With PBEsol, we obtain for a neutral Al-on-Cu antisite in tetragonal Al$_2$CoCu [No. 123] (supercell of 32 atoms) a near-Fermi-level density of states (DOS, window half-width ≈ 0.4 eV) of 0.407 states/eV per atom, a spin polarization near the Fermi level of -2.35 %, a cell spin magnetic moment of 2.315 μB and a maximum atom-resolved spin moment of 0.335 μB.
With r2SCAN, we obtain for a (0 0 1)-oriented surface of tetragonal AsCoLi [No. 129] (thickness t = 6.1 Å) a mean nearest-neighbor separation of 2.436 angstrom, a film thickness measured between the outermost atomic centers of 3.793 angstrom and a minimum interatomic distance of 2.328 angstrom.
With PBEsol, we obtain for a neutral Ge vacancy (8-fold site) in HfGe2 [Cmcm] (30-atom cell) an average outward displacement of the defect's nearest neighbors of -0.065 angstrom and a largest host-atom relaxation distance of 0.194 angstrom.
Calculations on monoclinic Al$_4$GeO$_8$ [No. 12] with MACE-MPA-0 (machine-learned potential) yield an incompressibility of 169 GPa.
With RPBE, we obtain for a (1 0 0)-oriented surface of monoclinic AlGaS$_3$ [No. 12] (thickness t = 22.7 Å) a valence band maximum below the vacuum level of 5.84 eV.
With PBE, we obtain for monoclinic ordered Ag$_5$PS$_4$I$_{1.5}$Cl$_{0.5}$ [No. 8] a ΔE$_{mix}$ vs. Amm2 Ag$_5$PS$_4$Cl$_2$ and Amm2 Ag$_5$PS$_4$I$_2$ of -0.806 meV/atom.
Calculations on the (110) surface of LiAsSe2 [C2/m] (5.4 Å film) with PBEsol yield a mean nearest-neighbor separation of 2.446 angstrom, a film thickness measured between the outermost atomic centers of 3.076 angstrom and a minimum interatomic distance of 2.348 angstrom.
Calculations on orthorhombic ordered Hf$_{0.5}$Ti$_{0.5}$O$_2$ [No. 26] with PBE0 yield a theoretical largest E$_g$ near the Fermi energy of 5.129 eV and a theoretical occupied-unoccupied gap of 5.129 eV. Experiment gives Hf0.5Ti0.5O2 (orthorhombic, Pbcn) an optical gap of 3.42 eV (nanostructure, nanocrystalline sputtered film, allowed indirect transition, optical transmission).
With MACE-MPA-0 (machine-learned potential), we obtain for the (010) surface of TiRuO4 [Cmmm] (13.2 Å film) a surface energy σ of 0.37 J/m2.
With PBE+D3, we obtain for a (11$\bar{2}$0)-oriented surface of trigonal LaLuO$_3$ [No. 156] (thickness t = 7.5 Å) a valence band maximum below the vacuum level of 4.06 eV.
With PBE, we obtain for the (101) surface of CoNiSi4 [P4/mmm] (9.2 Å film) a near-Fermi-level density of states (DOS, window half-width ≈ 0.2 eV) of 0.219 states/eV per atom.
Calculations on a neutral O vacancy (site 2 of 4) in MgHfTa2O8 [C2] (24-atom cell) with PW91 yield a theoretical largest E$_g$ near the Fermi energy of 2.401 eV and a theoretical occupied-unoccupied gap of 0.906 eV.
With PBEsol0, we obtain for a (1 0 0)-oriented surface of tetragonal OSZr (thickness t = 9.0 Å) a theoretical electronic band gap of 3.14 eV.
Calculations on tetragonal Ba$_4$FeO$_{12}$Ta$_2$Ti [No. 139] with HSE06 yield a maximum atom-resolved spin moment of 3.742 μB.
With LDA, we obtain for a (11$\bar{2}$0)-oriented surface of hexagonal AuGeLu [No. 186] (thickness t = 8.7 Å) a work function Φ of 4.30 eV.
Calculations on a neutral Te-site vacancy (site 2 of 5) in monoclinic ordered MoS$_{0.75}$Te$_{1.25}$ [No. 8] (supercell of 24 atoms) with r²SCAN+rVV10 yield an average outward displacement of the defect's nearest neighbors of -0.070 angstrom and a largest host-atom relaxation distance of 0.084 angstrom.
With r2SCAN, we obtain for YAlGe [Cmcm] a near-Fermi-level density of states (DOS, window half-width ≈ 0.2 eV) of 0.253 states/eV per atom.
Calculations on a (0 0 1)-oriented surface of cubic ReSTe [No. 216] (thickness t = 15.0 Å) with PBE (remark: doubtful: it includes the strain energy of another functional's geometry) yield a surface energy σ of 0.47 J/m2.
Calculations on 2H-Te$_2$W with PBE yield a CBM effective mass of 0.42 m_0.
With PBE, we obtain for orthorhombic C$_2$SiZr [No. 26] an enthalpy of formation of -0.13 eV atom⁻¹.
With rVV10, we obtain for a (0001)-oriented surface of hexagonal Ir$_3$Pt [No. 194] (thickness t = 4.5 Å) (remark: doubtful: it includes the strain energy of another functional's geometry) a surface energy σ of 1.81 J/m2.
Calculations on a substitutional N impurity at the O site in ferroelectric LiO$_3$Ta (16.7% N doping) with PBE yield a theoretical largest E$_g$ near the Fermi energy of 1.882 eV and a theoretical occupied-unoccupied gap of 0.000 eV. As measured, undoped LiO3Ta (R3c) has a band gap of 4.7 eV.
With r2SCAN, we obtain for a (11$\bar{2}$0)-oriented surface of hexagonal AlTa [No. 187] (thickness t = 5.9 Å) (remark: doubtful: it includes the strain energy of another functional's geometry) a surface energy σ of 2.17 J/m2.
With PBEsol+D3(BJ), we obtain for a (1 0 0)-oriented surface of khatyrkite (Al$_2$Cu) (thickness t = 9.1 Å) (remark: doubtful: it includes the strain energy of another functional's geometry) a surface energy σ of 2.01 J/m2.